Simulation summary

When TlBiSe2 (R-3m) is measured, a = 4.24, c = 22.33 Å (rhombohedral). When thallium bismuth selenide (R-3m) is calculated with r²SCAN, the unit-cell parameter a is 4.278 angstrom, the c-axis lattice parameter is 22.84 angstrom, the density is 7.863 g/cm3, the mean nearest-neighbour distance is 3.047 angstrom, the d_min(Se–first shell) is 2.969 angstrom and the maximum distance from Se to its first-shell neighbors is 3.280 angstrom.
When Fe4LiMn3O12 (Im-3) is calculated with PBE+U, the unit-cell parameter a is 7.458 angstrom.
When AlAs3Ga2 (I-4m2) is calculated with PBE, the unit-cell parameter a is 4.063 angstrom, the c-axis lattice parameter is 17.22 angstrom, the density is 4.572 g/cm3 and the mean nearest-neighbour distance is 2.485 angstrom.
When V2Zr (Fd-3m) is measured, a = 7.44 Å (hydrogen-free compound) and the density is 6.4 g/cm³. When C15 V2Zr is calculated with PBEsol, the unit-cell parameter a is 7.257 angstrom, the density is 6.713 g/cm3 and the mean nearest-neighbour distance is 2.713 angstrom.
When BaO2 (tetragonal, I4/mmm) at ambient pressure is measured, the density is 5.43 g/cm³. When barium peroxide (Pnma) (at a pressure of 3 GPa) is calculated with r²SCAN, the unit-cell parameter a is 8.478 angstrom, the lattice constant b is 5.307 angstrom, the c-axis lattice parameter is 4.268 angstrom, the density is 5.856 g/cm3, the mean nearest-neighbour distance is 1.803 angstrom and the d_min(O–first shell) is 1.463 angstrom.
We ran PBEsol on ordered PdNiSi0.5Ge1.5 (Pm) (under biaxial strain of +3% in the (001) plane) and found that its unit-cell parameter a is 5.666 angstrom, its lattice constant b is 3.579 angstrom, its c-axis lattice parameter is 5.725 angstrom, its density is 8.242 g/cm3, its mean nearest-neighbour distance is 2.376 angstrom and its d_min(Pd–first shell) is 2.447 angstrom.
When ordered Sn0.5Ge0.5S0.25Se0.75 (Pm) (under biaxial strain of -3% in the (001) plane) is calculated with r2SCAN+rVV10, the unit-cell parameter a is 4.435 angstrom, the lattice constant b is 3.796 angstrom, the c-axis lattice parameter is 11.33 angstrom, the density is 5.675 g/cm3, the mean nearest-neighbour distance is 2.569 angstrom and the d_min(Se–first shell) is 2.556 angstrom.
We ran PBE on Al3As2P (P3m1) (-3% [11-20] uniaxial strain) and found that its unit-cell parameter a is 4.001 angstrom, its c-axis lattice parameter is 19.70 angstrom, its density is 3.249 g/cm3, its mean nearest-neighbour distance is 2.418 angstrom, its d_min(Al–first shell) is 2.388 angstrom and its maximum distance from Al to its first-shell neighbors is 2.478 angstrom.